Simulation summary

formula & space group & system & method & remark & result \\
\hline
NiCp adsorbed on Si-terminated NiSi2(111) precovered with 15.6 Si per nm² & - & 1.15 nm² cell & RPBE//rev-vdW-DF2 & the same calculation in rev-vdW-DF2 missed its lab check on clean surfaces & formation energy relative to Ni(s), CH$_{4}$(g) and H$_{2}$(g) 6.35 eV; change in adsorption energy relative to the clean surface (positive = weaker binding) 0.40 eV \\
vitreous Na$_{2}$Si$_{2}$O$_{5}$ & - & one H2O molecule, at one cell's lowest site, centred 2.28 Å from the nearest atom of the undisturbed glass, closest contact H to O 1.58 Å & r2SCAN+rVV10 & not checked against measurements; a learned potential made the glass; bonds of the glass change; for the intact gas, which may also react with the glass & solution energy (relative to the free gas, negative if bound) -1.21 eV; ZPE correction to E$_{sol}$ 0.12 eV \\
pristine Ta(110) & - & ordered monolayer of the phosphonic acid C11H25O4P (R-PO(OH)2 → RPO3H* + ½ H2, R = 11-hydroxyundecyl), 4.35 molecules per nm², 1 per cell & BEEF-vdW on rev-vdW-DF2 geometries & not checked against measurements & energy of reaction per attached molecule starting from the unfunctionalised substrate and the gas (negative if downhill) -3.53 eV; bare-surface work function Φ$_{0}$ 5.01 eV \\
4H-carborundum & - & Ga atom occupying a Si lattice site paired with a vacancy on the C sublattice (Ga$_{Si}$–V$_{C}$), 4H polytype, charge -1, on the C site with 4 Si at 1.89 Å and the Si site with 4 C at 1.89 to 1.90 Å & r2SCAN & the vacancy's electrons may be shared out unevenly & Si Bader charge (mean of 2 atoms, 3.2 Å from defect centre) 2.78 e; Bader charge of one Si atom 3.3 Å from the defect center 2.78 e; C Bader charge (mean of 2 atoms, 3.3 Å from defect centre) -2.79 e; Bader charge of one Si atom 3.7 Å from the defect center 2.78 e; Bader charge of one C atom 3.7 Å from the defect center -2.71 e; Bader charge of one C atom 3.9 Å from the defect center -2.77 e \\
the aqueous cleavage of the Sc-O bond of Sc(OH)F(H2O)-OSc(OH)2(H2O) (a cluster model of Sc2O3) by HF with H3O⁺ & - & 3 further explicit waters, etchant at 1 mol/L, its parts already together, a path on which the metal first binds the new group & r2SCAN-D4/SMD//B3LYP-D4 & this method missed its lab check; the change with temperature is unreliable; another path, with a much lower barrier, may be taken instead; the metal has fewer neighbors than in many solids, so may react far more easily than its film; the metal may hold too few waters; ωB97M-V's barriers on metals are below measured ones; forms with a further bridge, which can be much lower, were left out & log10 of the reaction rate per bond in 1/s from the Eyring equation at 80 °C with the preassociated etchant complex at 1 M 6.9 \\
gaseous OCH3 & - & name: methoxy radical & binary-encounter-Bethe (BEB) theory on G0W0 levels//ωB97X-D3(BJ) & not checked against measurements & total electron-impact ionization cross section at 12 eV 0.0440 Å²; total electron-impact ionization cross section at 15 eV 0.306 Å²; total electron-impact ionization cross section at 20 eV 1.16 Å²; total electron-impact ionization cross section at 30 eV 2.66 Å²; total electron-impact ionization cross section at 50 eV 4.09 Å²; total electron-impact ionization cross section at 70 eV 4.53 Å² \\
diamond cubic elemental silicon & Fd$\bar{3}$m & Al at a substitutional site paired with Te at a substitutional site (Al$_{Si}$–Te$_{Si}$), charge 0, spin 1/2, about C3v symmetry, nucleus: Si with 4 Si at 2.35 to 2.36 Å, 3.64 Å from the atom with the most spin, mean of 6 alike & HSE06 & the cell is far too small for this state & local spin population from Voronoi analysis 0.011 electrons; s-orbital spin population in the atom's PAW sphere 0.001 electrons; N$_{d}$↑ − N$_{d}$↓ in the atom's PAW sphere 0.001 electrons \\
near-interfacial C_i defect in the Al$_{2}$O$_{3}$-on-4H-SiC(0001) structure & - & 0.7 Å into the amorphous Al2O3 from interface 1, the Si face, (0001), of 4H-SiC against Al2O3, bonded to 1 C + 3 Si at charge +2, bonded to 4 Si at charge -2 & TASK & one site in one model; a metastable level in HSE06; includes a wider rearrangement of the stack; the defect moves or rebonds away from this site; its depth differs with its charge; the same calculation in HSE06 missed its lab check & thermodynamic charge-state transition energy (+1/0) measured from the valence band top of 4H-SiC 0.69 eV \\
reaction Al(MeCp)Cl2* → Al(MeCp)Cl* + Cl* on Al-terminated D023-ZrAl3(110) & - & - & rev-vdW-DF2 & this method puts whole depositions too far uphill & reaction energy relative to isolated adsorbed species, without coadsorbate interactions -0.01 eV \\
amorphous In-Ga mixed oxide with a molar In-to-Ga ratio of 3:1 & - & O atom (of a hydroxyl; neighbours Ga at 2.05 Å (which has 6 O), In at 2.15 Å (6 O); H at 0.973 Å; 0.97 Å from the defect) at interstitial H (charge +1; as a hydroxyl; nearest metals Ga at 2.2 Å, In at 2.6 Å, In at 3.0 Å, Ga at 3.1 Å and In at 3.2 Å) & LAK on r2SCAN geometries & such values missed their lab check; a learned potential made the glass; the sign means little, as η is near 1 & C_Q(¹⁷O) -6.07 MHz; EFG asymmetry parameter η 0.92 \\
alpha-Al2O3 & R-3c & Tc on Al's site, net spin 1 μB at charge +3 and 2 μB at charge +2 & HISS & such values missed their lab check & relaxation energy in charge state +3, from the equilibrium geometry of charge state +2 1.18 eV; Huang–Rhys factor in charge state +3, starting from the geometry of charge state +2 15; energy of the effective phonon mode at charge +3, 1D configuration coordinate for the +3/+2 transition 70 meV; relaxation energy in charge state +2, from the equilibrium geometry of charge state +3 1.23 eV; Huang–Rhys factor in charge state +2, starting from the geometry of charge state +3 15; energy of the effective phonon mode at charge +2, 1D configuration coordinate for the +3/+2 transition 71 meV \\
iridium & Fm$\bar{3}$m & defect pair of silicon and off-center oxygen, each replacing one iridium atom,, 108-site supercell & RPBE on rescaled r2SCAN geometries & not checked against measurements; may include binding to the vacancy beside O; the interaction reaches far, so further shells and periodic images may matter; only an order of magnitude, with no vibrational entropy & equilibrium log₁₀[c$_{pair}$/(c$_{1}$ c$_{2}$)] in dilute solution at 100 °C (c$_{1}$ and c$_{2}$ for unpaired atoms, all concentrations per host atom) 17.3; equilibrium log₁₀[c$_{pair}$/(c$_{1}$ c$_{2}$)] in dilute solution at 400 °C (c$_{1}$ and c$_{2}$ for unpaired atoms, all concentrations per host atom) 9.8 \\
Rh(100) with adsorbed cyclo-CH$_{2}$CHCHCHCHCHCHCH & - & - & rev-vdW-DF2 & - & smallest bond length between C of the adsorbate and Rh of the surface 2.11 Å; maximum C-C bond length within the adsorbate 1.52 Å \\
copper dialuminide & I4/mcm & Sc atom occupying a Cu lattice site (Sc$_{Cu}$), rich limits set by the pure elements or spontaneous vacancies, ignoring other compounds & PBEsol on r2SCAN geometries & not checked against measurements & solution energy of Sc under Cu-rich conditions, relative to bulk Sc 1.57 eV; solution energy of Sc under Al-rich conditions, relative to bulk Sc 1.05 eV \\
amorphous In-Zn mixed oxide with a molar In-to-Zn ratio of 1:5 & - & O atom (of a hydroxyl; neighbours Zn at 1.97 Å (which has 5 O), Zn at 2.03 Å (5 O), Zn at 2.10 Å (5 O); H at 0.969 Å; 0.97 Å from the defect) at interstitial H (charge +1; as a hydroxyl; nearest metals Zn at 2.4 Å, Zn at 2.5 Å, Zn at 2.6 Å, Zn at 2.6 Å and Zn at 2.7 Å), 1 eV broadening, energy scale calibrated to ZnO's measured peak & LAK with a full core hole on r2SCAN geometries & such values missed their lab check; a learned potential made the glass; includes a lasting rearrangement of the glass & O K-edge absorption onset at a cross section of 0.25 Mb 533.41 eV; O K-edge XAS centroid (528–548 eV) 539.61 eV; O K-edge XANES peak energy (peak 1 of 2) 536.6 eV; O K-edge absorption peak energy (2nd of 2 peaks) 538.7 eV \\
titanium & P6$_{3}$/mmc & interstitial S diffusion, at the highest saddle for diffusion within the (001) plane, S next to 6 Ti, host Ti displaced off the lattice sites & r2SCAN & rough, from a coarse k-mesh & Ω$_{rel}$ 17.5 Å^3 \\
hydroxylated monoclinic HfO2(-111), with 2.3 terminal OH and 2.3 bridging OH per nm² & - & band of the O-H stretch of OH bonded to Al and Hf (one mode per cell) at the reacting site after the step O-H* + AlMe3 → O-AlMe2* + CH4, 1.3 nm² cell & rev-vdW-DF2 & the product may have lower forms & mean internuclear distance r of the bonds taking part in the stretch 0.976 Å \\
interstitial H near the interface of HfO2/SiO2 on Si(001) & - & 1.4 Å into the amorphous SiO2 from interface 1, the upper (001) face of Si against SiO2, bonded to 2 Si at charge +1, bonded to 1 Si at charge -1 & HSE06 & one site in one model; shallow levels aren't counted; its rebonding leaves an atom further out short of a bond; its depth differs with its charge & preferred charge state for a Fermi level at the Si valence-band edge 1 e; defect charge state with the Fermi level at the Si conduction band edge -1 e \\
interstitial H in amorphous In-Hf oxide (In:Hf = 5:1) & - & 155-atom sample no. 3, Fermi level at the conduction band minimum, against ½H2 & DD-PBE0 & a learned potential made the glass; the activation energy is too high, to judge by measurements on In-Ga-Zn oxides & combined formation (lowest) and long-range migration energy, E$_{f}$ + E$_{b}$, in the +1 charge state 0.61 eV \\
amorphous SiO2 with 4.1 OH per nm² & - & band of the bend of OH bonded to Si (the higher in wavenumber of 2 such; one mode per cell) at the reacting site after the step O-H* + SiMe3Cl → O-SiMe3* + HCl, 1.5 nm² cell & PBEsol & such values missed their lab check in r2SCAN+rVV10; one small patch, and a learned potential made the glass; the product may have lower forms & harmonic frequency 1189 cm⁻¹ \\
monoclinic HfO$_{2}$(010) sandwiched between TiN(001) electrodes & - & Ti atom (bonded to 5 N at 2.05 to 2.12 Å; 2.3 Å from the defect's centre; in the electrode's outer plane) at an O vacancy (2.2 Å into the monoclinic HfO2(010) from the electrode's outer plane) in a stack & LAK ΔSCF on r2SCAN geometries & atoms' shifts narrowly missed their lab check; one small model of the interface; the stack has a lower, rebuilt form & Ti 2p binding energy shift with respect to the same atom without the defect -0.16 eV \\
monoclinic zirconium oxide & P2$_{1}$/c & C atom occupying an O lattice site paired with a Hf atom occupying a Zr lattice site (C$_{O}$–Hf$_{Zr}$), charge +1, spin 1/2, on the O site with 3 Zr at a mean 2.09 Å, about C1 symmetry, nucleus: Zr with 7 O at 2.04 to 2.29 Å, 3.15 Å from the atom with the most spin & HSE06 & the isotropic part is numerically unsure by about 3 MHz; the isotropic part lacks core polarization & isotropic component of the ⁹¹Zr hyperfine tensor -16.4 MHz \\
the reaction SiBr2Cl* → SiBr2* + Cl* on Sc/Si-terminated ScSi(010) (axes c < a < b) & - & - & r2SCAN+rVV10//rev-vdW-DF2 & the same calculation in rev-vdW-DF2 missed its lab check; the barrier may be too low, as DFT didn't follow the whole path & activation energy from the adsorbed reactant 0.12 eV \\
Si$_{4}$O$_{5}$N$_{2}$/Si(001) & - & Si dangling bond (backed by three Si, a model of the Pb1 centre) near the interface, 1.0 Å into the Si from interface 2, total charge 0, reaction: Si• + H2 → Si-H + H & LC-ωPBE & one path at one site in one model; the same calculation in HSE06 missed its lab check & energy of the separated products relative to the separated reactants 1.07 eV \\